DFT results

When tetragonal CaCu<sub>2</sub>Ga<sub>2</sub> [I4/mmm] is calculated with r2SCAN meta-GGA, the volume-normalised absorption cross-section of a small spherical particle in water over 400–700 nm is 31 μm²/μm³ and the volume-normalised absorption cross-section of a small spherical particle in water over 700–1350 nm is 4.3 μm²/μm³.
When tetragonal Au<sub>2</sub>PSr [I-4m2] is calculated with r2SCAN meta-GGA, the volume-normalised absorption cross-section of a small spherical particle in water over 400–700 nm is 6.1 μm²/μm³ and the volume-normalised absorption cross-section of a small spherical particle in water over 700–1350 nm is 8.2 μm²/μm³.
We ran r2SCAN meta-GGA on CsCl-type BeCo and found that its volume-normalised absorption cross-section of a small spherical particle in water over 400–700 nm is 17 μm²/μm³ and its volume-normalised absorption cross-section of a small spherical particle in water over 700–1350 nm is 7.2 μm²/μm³.
We ran r2SCAN+rVV10 on orthorhombic PrSeTe<sub>2</sub> [Cmcm] and found that its volume-normalised absorption cross-section of a small spherical particle in water over 400–700 nm is 30 μm²/μm³ and its volume-normalised absorption cross-section of a small spherical particle in water over 700–1350 nm is 1.1 μm²/μm³.
We ran r2SCAN meta-GGA on orthorhombic Ga<sub>2</sub>Sn<sub>3</sub>Sr<sub>3</sub> [Cmcm] and found that its volume-normalised absorption cross-section of a small spherical particle in water over 400–700 nm is 12 μm²/μm³ and its volume-normalised absorption cross-section of a small spherical particle in water over 700–1350 nm is 5.5 μm²/μm³.
When tetragonal GaIrPdSc [I-4m2] is calculated with r2SCAN meta-GGA, the volume-normalised absorption cross-section of a small spherical particle in water over 400–700 nm is 17 μm²/μm³ and the volume-normalised absorption cross-section of a small spherical particle in water over 700–1350 nm is 4.2 μm²/μm³.
We ran r2SCAN meta-GGA on orthorhombic Al<sub>2</sub>La<sub>3</sub>Sr [Pmc2<sub>1</sub>] and found that its volume-normalised absorption cross-section of a small spherical particle in water over 400–700 nm is 19 μm²/μm³ and its volume-normalised absorption cross-section of a small spherical particle in water over 700–1350 nm is 4.5 μm²/μm³.
We ran r2SCAN meta-GGA on orthorhombic Pt<sub>6</sub>Y<sub>5</sub> [Cmmm] and found that its volume-normalised absorption cross-section of a small spherical particle in water over 400–700 nm is 14 μm²/μm³ and its volume-normalised absorption cross-section of a small spherical particle in water over 700–1350 nm is 7.5 μm²/μm³.
When orthorhombic Al<sub>3</sub>Sr [Pmmn] is calculated with r2SCAN meta-GGA, the volume-normalised absorption cross-section of a small spherical particle in water over 400–700 nm is 10 μm²/μm³ and the volume-normalised absorption cross-section of a small spherical particle in water over 700–1350 nm is 3.5 μm²/μm³.
When rhombohedral Al<sub>6</sub>La<sub>2</sub>PtSi<sub>4</sub> [R-3m] is calculated with r2SCAN meta-GGA, the volume-normalised absorption cross-section of a small spherical particle in water over 400–700 nm is 12 μm²/μm³ and the volume-normalised absorption cross-section of a small spherical particle in water over 700–1350 nm is 5.5 μm²/μm³.
When hexagonal Al<sub>3</sub>CeNi<sub>2</sub> [P6/mmm] is calculated with r2SCAN meta-GGA, the volume-normalised absorption cross-section of a small spherical particle in water over 400–700 nm is 15 μm²/μm³ and the volume-normalised absorption cross-section of a small spherical particle in water over 700–1350 nm is 6.7 μm²/μm³.
When trigonal Au<sub>2</sub>BaIn<sub>2</sub>Sr [P-3m1] is calculated with r2SCAN meta-GGA, the volume-normalised absorption cross-section of a small spherical particle in water over 400–700 nm is 39 μm²/μm³ and the volume-normalised absorption cross-section of a small spherical particle in water over 700–1350 nm is 7.4 μm²/μm³.
When hexagonal Hf<sub>6</sub>In<sub>2</sub>Zn [P-62m] is calculated with r2SCAN meta-GGA, the volume-normalised absorption cross-section of a small spherical particle in water over 400–700 nm is 19 μm²/μm³ and the volume-normalised absorption cross-section of a small spherical particle in water over 700–1350 nm is 5.6 μm²/μm³.
We ran r2SCAN meta-GGA on NiAu2Sn4 [R-3m] and found that its volume-normalised absorption cross-section of a small spherical particle in water over 400–700 nm is 11 μm²/μm³ and its volume-normalised absorption cross-section of a small spherical particle in water over 700–1350 nm is 3.5 μm²/μm³.
We ran r2SCAN meta-GGA on monoclinic Mg<sub>2</sub>Pd<sub>2</sub>Sc [C2/m] and found that its volume-normalised absorption cross-section of a small spherical particle in water over 400–700 nm is 22 μm²/μm³ and its volume-normalised absorption cross-section of a small spherical particle in water over 700–1350 nm is 4.6 μm²/μm³.
When cubic Nb<sub>2</sub>TaZr [Fm-3m] is calculated with r2SCAN meta-GGA, the volume-normalised absorption cross-section of a small spherical particle in water over 400–700 nm is 18 μm²/μm³ and the volume-normalised absorption cross-section of a small spherical particle in water over 700–1350 nm is 2.8 μm²/μm³.
When rhombohedral InPt<sub>8</sub>Sr<sub>3</sub> [R3m] is calculated with r2SCAN meta-GGA, the volume-normalised absorption cross-section of a small spherical particle in water over 400–700 nm is 16 μm²/μm³ and the volume-normalised absorption cross-section of a small spherical particle in water over 700–1350 nm is 4.7 μm²/μm³.
We ran r2SCAN meta-GGA on La3Pt4As4 [Immm] and found that its volume-normalised absorption cross-section of a small spherical particle in water over 400–700 nm is 14 μm²/μm³ and its volume-normalised absorption cross-section of a small spherical particle in water over 700–1350 nm is 6.6 μm²/μm³.
We ran r2SCAN meta-GGA on orthorhombic AuInPdPt [Pmmm] and found that its volume-normalised absorption cross-section of a small spherical particle in water over 400–700 nm is 17 μm²/μm³ and its volume-normalised absorption cross-section of a small spherical particle in water over 700–1350 nm is 3.3 μm²/μm³.
We ran r2SCAN meta-GGA on monoclinic BiHf<sub>2</sub> [C2/m] and found that its volume-normalised absorption cross-section of a small spherical particle in water over 400–700 nm is 10 μm²/μm³ and its volume-normalised absorption cross-section of a small spherical particle in water over 700–1350 nm is 3.5 μm²/μm³.
When tetragonal NbPd<sub>5</sub>Zn<sub>4</sub> [P4/mmm] is calculated with r2SCAN meta-GGA, the volume-normalised absorption cross-section of a small spherical particle in water over 400–700 nm is 20 μm²/μm³ and the volume-normalised absorption cross-section of a small spherical particle in water over 700–1350 nm is 4.4 μm²/μm³.
When monoclinic Au<sub>8</sub>SbZn<sub>2</sub> [C2/m] is calculated with r2SCAN meta-GGA, the volume-normalised absorption cross-section of a small spherical particle in water over 400–700 nm is 16 μm²/μm³ and the volume-normalised absorption cross-section of a small spherical particle in water over 700–1350 nm is 2.8 μm²/μm³.
We ran r2SCAN meta-GGA on orthorhombic Cu<sub>2</sub>SSe<sub>2</sub>Sn [Cmc2<sub>1</sub>] and found that its volume-normalised absorption cross-section of a small spherical particle in water over 400–700 nm is 11 μm²/μm³ and its volume-normalised absorption cross-section of a small spherical particle in water over 700–1350 nm is 4.1 μm²/μm³.
We ran r2SCAN meta-GGA on monoclinic Ag<sub>3</sub>InMg<sub>2</sub> [C2/c] and found that its volume-normalised absorption cross-section of a small spherical particle in water over 400–700 nm is 11 μm²/μm³ and its volume-normalised absorption cross-section of a small spherical particle in water over 700–1350 nm is 2.7 μm²/μm³.
We ran r2SCAN meta-GGA on Zr2PdZn16 [R3m] and found that its volume-normalised absorption cross-section of a small spherical particle in water over 400–700 nm is 11 μm²/μm³ and its volume-normalised absorption cross-section of a small spherical particle in water over 700–1350 nm is 5.3 μm²/μm³.
When monoclinic O<sub>10</sub>P<sub>3</sub>Pb<sub>2</sub> [Cm] is calculated with r2SCAN meta-GGA, the volume-normalised absorption cross-section of a small spherical particle in water over 400–700 nm is 5.0 μm²/μm³ and the volume-normalised absorption cross-section of a small spherical particle in water over 700–1350 nm is 7.7 μm²/μm³.
When orthorhombic Ba<sub>2</sub>Ge<sub>5</sub>Zn<sub>3</sub> [Ibam] is calculated with r2SCAN meta-GGA, the volume-normalised absorption cross-section of a small spherical particle in water over 400–700 nm is 13 μm²/μm³ and the volume-normalised absorption cross-section of a small spherical particle in water over 700–1350 nm is 4.4 μm²/μm³.
We ran r2SCAN meta-GGA on orthorhombic Ge<sub>2</sub>Hf<sub>2</sub>TaV [Immm] and found that its volume-normalised absorption cross-section of a small spherical particle in water over 400–700 nm is 14 μm²/μm³ and its volume-normalised absorption cross-section of a small spherical particle in water over 700–1350 nm is 4.9 μm²/μm³.
We ran r2SCAN meta-GGA on trigonal Al<sub>2</sub>HfO<sub>9</sub>Sr<sub>3</sub> [P-3m1] and found that its volume-normalised absorption cross-section of a small spherical particle in water over 400–700 nm is 3.7 μm²/μm³ and its volume-normalised absorption cross-section of a small spherical particle in water over 700–1350 nm is 28 μm²/μm³.
We ran r2SCAN meta-GGA on LaCuAl4 [Cmcm] and found that its volume-normalised absorption cross-section of a small spherical particle in water over 400–700 nm is 11 μm²/μm³ and its volume-normalised absorption cross-section of a small spherical particle in water over 700–1350 nm is 3.9 μm²/μm³.
We ran r2SCAN meta-GGA on Sr2Au4InAl3 [P-4m2] and found that its volume-normalised absorption cross-section of a small spherical particle in water over 400–700 nm is 26 μm²/μm³ and its volume-normalised absorption cross-section of a small spherical particle in water over 700–1350 nm is 4.3 μm²/μm³.
We ran r2SCAN meta-GGA on LaMn3Ge2 [P63/mmc] and found that its volume-normalised absorption cross-section of a small spherical particle in water over 400–700 nm is 16 μm²/μm³ and its volume-normalised absorption cross-section of a small spherical particle in water over 700–1350 nm is 6.8 μm²/μm³.